Formula, Symmetry, System, Functional, Remark, Result
"Ca+Ti co-substituted rocksalt AlN (cation-site fractions: 4.17% Ca, 4.17% Ti)", -, "stress-free, one quasi-random Al44Ca2Ti2N48 cell", r²SCAN+rVV10, -, cell volume per cation 17.04 Å3
polar o-phase (Pca21) ZrO₂ (010) film with 7 layers of metal ions and vacuum on both sides, -, "polar axis c, bare", r²SCAN+rVV10, not checked against measurements, layer-averaged bond length for cation layer 1 (layer 1 at the face with the higher vacuum level) 2.072 Å; layer-averaged bond length for cation layer 2 (layer 1 at the face with the higher vacuum level) 2.139 Å; layer-averaged bond length for cation layer 3 (layer 1 at the face with the higher vacuum level) 2.129 Å; layer-averaged bond length for cation layer 4 (layer 1 at the face with the higher vacuum level) 2.148 Å; layer-averaged bond length for cation layer 5 (layer 1 at the face with the higher vacuum level) 2.153 Å; layer-averaged bond length for cation layer 6 (layer 1 at the face with the higher vacuum level) 2.146 Å
the reaction BH2F* → BHF* + H* on Mo(111), -, -, r²SCAN+rVV10//rev-vdW-DF2, the same calculation in rev-vdW-DF2 missed its lab check, "forward activation barrier from the adsorbed reactant 0.21 eV; apparent activation barrier, referenced to the gas-phase reactant -2.03 eV"
4H-SiC, -, "Ta substituting for Si, on the quasi-cubic site of Si, net spin 1 μB at charge 0 and 2 μB at charge -1", DFT-r2SCAN, one charge would lose its carrier to a band; such energies were too low in their lab check, "vertical photoionization energy for electron emission from charge state -1 0.22 eV; Eem for hole capture at q = -1 (vertical, if radiative) 2.38 eV"
hydroxylated α-Al₂O₃(0001) surface with 5.1 terminal and 5.1 bridging OH groups per nm², -, surface Al atom (bonded to 4 O; 1.7 Å below the surface's top heavy atom; one of 7 alike), PBEsol ΔSCF on r²SCAN+rVV10 geometries, "its calibration, in a metal, may not carry over", "Al 2p3/2 ionization potential (IP, relative to vacuum, aligned to one experimental line) 79.21 eV"
orthorhombic Si₂ON₂, Cmc2₁, "Al interstitial defect, with the pure elements as reservoirs", r²SCAN with HSE06 band edges, a lower state may be missing; not checked against measurements, formation energy ΔEf with the Fermi level at the center of the bandgap 4.05 eV; favored charge state for the Fermi level at the gap center 1 e
amorphous In-Ga-O with In:Ga = 2:1, -, "O atom (bonded to 3 In; 3.98 Å from the defect) at interstitial H (charge +1; as a hydroxyl; nearest metals Ga at 2.5 Å, Ga at 2.6 Å, Ga at 2.6 Å, In at 2.8 Å and In at 2.9 Å)", DFT-r2SCAN, such values missed their lab check; a learned potential made the glass, nuclear quadrupole coupling constant C_Q of ¹⁷O 3.95 MHz; asymmetry parameter η of the electric field gradient tensor 0.36
H₃O⁺-assisted hydrolysis of Si(CH₃)(NH₂)₂–NHSiH₃ (a cluster mimicking SiCN) at the Si–N bond in water, -, "3 further explicit waters, etchant at 1 mol/L, an alternative to the lowest path found, associative path", r²SCAN-D4/SMD//B3LYP-D4, this method missed its lab check; ωB97M-V's Si-N barriers are far below those from measured etch rates, maximum Gibbs energy rise from the reactants or any minimum to a later transition state at 25 °C 69.4 kJ/mol
SiGe (F-43m) with Al on 0.926% of the Si sites (2.2×10²⁰ cm⁻³), -, "ordered alloy, periodic array of neutral dopants, at the undoped r2SCAN lattice, no spin-orbit coupling", TASK on r²SCAN geometries, not checked against measurements, "VBM shift upon doping, with host-core alignment 0.039 eV; Bloch character retained by the valence band edge 98 %; VBM weight on Al 0.7 %; CBM shift upon doping, with host-core alignment 0.017 eV; CBM spectral weight 99 %; Al contribution to the conduction band minimum 0.2 %"
adsorbed CHCHCHCHCCH on the Si-terminated (011) facet of PtSi (axes chosen so that b < a < c), -, -, optB88-vdW//rev-vdW-DF2, the same calculation in rev-vdW-DF2 missed its lab check, energy of formation from CH₄(g) and H₂(g) 6.55 eV
D022 TaNi₃, I4/mmm, r2SCAN structure, LAK, -, mean Fermi velocity vF 5.15 ×10⁵ m/s
gaseous In(O2CH)⁻, -, "doublet, anion of: (formato)indium", ωB97X-D3(BJ), -, minimum In–O distance between central atom and ligand 2.536 Å; center-to-ligand d_max(In–O) 2.544 Å; θ(O–In–O) 52 deg